First-principles data

LAK on r2SCAN geometries gives In₂O₃ (cubic, Ia-3) with 6.25% Mo occupancy of the In sublattice (1.9×10²¹ cm⁻³) (periodic array of neutral dopants, site beside 6 O, at the undoped r2SCAN lattice, site symmetry -3, no spin-orbit coupling) (remark: the same calculation in HSE06 missed its lab check; another form is close in energy, and other methods may prefer it; dopant states pin the Fermi level, so the carrier count is an estimate) a Fermi level above the valence band edge of 2.446 eV and a rise of the absorption edge of 0.514 eV. BEEF-vdW on rev-vdW-DF2 geometries gives an ordered monolayer of the silanetriol C6H8O3Si (O-H* + R-Si(OH)3 → O-Si(OH)2R* + H2O, R = phenyl) on silanol-terminated alpha-quartz SiO₂(0001) (9.7 OH nm⁻², all geminal) (3.25 molecules per nm², 2 per cell) (remark: not checked against measurements; the silanes aren't cross-linked) a reaction energy per molecule (from the uncoated surface and the gas, negative if favourable) of -0.36 eV. PBEsol ΔSCF on r2SCAN+rVV10 geometries gives a surface Mo atom (bonded to 10 Mo, and to Cl and Si of the adsorbate; 0.1 Å above the adsorbate-free surface's top heavy atom; one of 5 alike) beside reacted Si2Cl6 (split into 2 × ClSi (on Mo) and 4 × Cl (on Mo)) on adsorbate-free Mo (110) facet (coverage 0.89 per nm²) (remark: its lab check passed, but had no case like this; other products may be lower) a core-level Mo 3d5/2 binding energy (from the Fermi level, calibrated to one measured line) of 227.85 eV and a core-level Mo 3d5/2 binding-energy shift (relative to the substrate's own line) of -0.05 eV. r²SCAN predicts that vacancy-mediated migration of Co in vanadium nitride (P6̄m2) (on V's site, paired with a vacancy of V) (remark: not checked against measurements; activation energies built on it missed their lab check) has a migration barrier (within the (001) plane) of 2.17 eV, a upper bound on the migration barrier (in all three dimensions) of 2.84 eV and a top of the highest hop in which the guest moves (above the lowest guest-vacancy pair) of 1.74 eV.